Computed values

[HSE06+SOC] Ba2InO3F [P4/nmm], positive charge carriers (holes): Seebeck coefficient at 300 K (doping 1e+18 per cm³) = 552 μV/K, Seebeck coefficient at 300 K (doping 1e+19 per cm³) = 354 μV/K, Seebeck coefficient at 300 K (doping 1e+20 per cm³) = 156 μV/K, Seebeck coefficient at 300 K (doping 1e+21 per cm³) = 24 μV/K
[r2SCAN+SOC] Cs3ReO5 [Cmcm], positive charge carriers (holes) (remark: The holes are so heavy that they may hop rather than move in bands, which the calculation assumes): Seebeck coefficient at 300 K (doping 1e+18 per cm³) = 808 μV/K, Seebeck coefficient at 300 K (doping 1e+19 per cm³) = 609 μV/K, Seebeck coefficient at 300 K (doping 1e+20 per cm³) = 411 μV/K, Seebeck coefficient at 300 K (doping 1e+21 per cm³) = 209 μV/K
[HSE06+SOC] GaNbO4 (gallium orthoniobate) [C2/m], conduction electrons: Seebeck coefficient at 300 K (doping 1e+18 per cm³) = -659 μV/K, Seebeck coefficient at 300 K (doping 1e+19 per cm³) = -460 μV/K, Seebeck coefficient at 300 K (doping 1e+20 per cm³) = -262 μV/K, Seebeck coefficient at 300 K (doping 1e+21 per cm³) = -80 μV/K
[HSE06+SOC] YN (yttrium(III) nitride) [P6_3/mmc], positive charge carriers (holes): Seebeck coefficient at 300 K (doping 1e+18 per cm³) = 416 μV/K, Seebeck coefficient at 300 K (doping 1e+19 per cm³) = 224 μV/K, Seebeck coefficient at 300 K (doping 1e+20 per cm³) = 76 μV/K, Seebeck coefficient at 300 K (doping 1e+21 per cm³) = 37 μV/K